Calculated properties

Within r²SCAN molecular dynamics, the recoil ejection of Ge from the surface of bare Ge(100), with buckled dimers (p(2×2)) (kick 25° from the outward normal at a random open azimuth to the Ge atom, which has 3 Ge-Ge bonds to the surface and is outermost, 1.28 nm² cell at 0 K, one trajectory after a recoil of 6.147 eV) is found to have a rise of the Ge (at 14.36 fs) of 0.51 Å, a rise of the Ge (at 32.57 fs) of 1.07 Å, a rise of the Ge (at 52.31 fs) of 1.54 Å, a rise of the Ge (at 81.89 fs) of 2.05 Å, a rise of the Ge (at 118.94 fs) of 2.53 Å and a rise of the Ge (at 172.85 fs) of 3.01 Å.